First-principles data

Calculations on TiO2 [P42/mnm] (rutile-type structure, in shear on (010) along [001], other stresses relaxed) with DFT (r2SCAN) (remark: past the first instability in r2SCAN) yield a shortest Ti–O bond length at peak stress among bonds present in the unstrained crystal of 1.84 Å and a d_max(Ti–O) at peak stress over pairs that are neighbors at zero strain of 2.14 Å.